Crystal & Space group & Method & Remark & Result \\
\hline
yttrium titanium tin oxide Y4Ti3SnO14 & R-3m & r2SCAN meta-GGA & has imaginary modes & electronic permittivity 4.96; refractive index 2.23; birefringence 0.068; reflectance below the gap 0.145; electronic polarisability 35.8 Å³ per formula unit; highest polar longitudinal frequency 732 cm-1 \\
(VO)2F4·3H2O & C2/c & r2SCAN+U+rVV10 and HSE06 & - & electronic permittivity 2.50; ionic permittivity 3.15; refractive index 1.58; birefringence 0.063; reflectance below the gap 0.051; electronic polarisability 12.4 Å³ per formula unit \\
dysprosium chromate & I4122 & HSE06 hybrid DFT & - & electronic permittivity 4.08; refractive index 2.02; birefringence 0.218; reflectance below the gap 0.114; electronic polarisability 9.52 Å³ per formula unit \\
BiCa2OSbSr2 & I4mm & HSE06 hybrid DFT & - & electronic permittivity 7.62; refractive index 2.76; birefringence 0.109; reflectance below the gap 0.219; electronic polarisability 32.0 Å³ per formula unit \\
BTe & R-3m & HSE06 hybrid DFT & - & electronic permittivity 8.46; refractive index 2.91; birefringence 0.837; reflectance below the gap 0.238; electronic polarisability 7.06 Å³ per formula unit \\
manganese hafnium oxide MnHfO3 & R-3 & r2SCAN+U and HSE06 & - & electronic permittivity 4.05; ionic permittivity 12.5; refractive index 2.01; birefringence 0.088; reflectance below the gap 0.113; electronic polarisability 7.34 Å³ per formula unit \\
dehydrated dioptase (copper metasilicate) & - & PBEsol+U & - & electronic permittivity 2.88; ionic permittivity 1.56; refractive index 1.70; birefringence 0.082; reflectance below the gap 0.067; electronic polarisability 7.21 Å³ per formula unit \\
KO8S2V & C2/m & r2SCAN+U and HSE06 & - & electronic permittivity 2.59; ionic permittivity 4.19; refractive index 1.61; birefringence 0.103; reflectance below the gap 0.055; electronic polarisability 13.7 Å³ per formula unit \\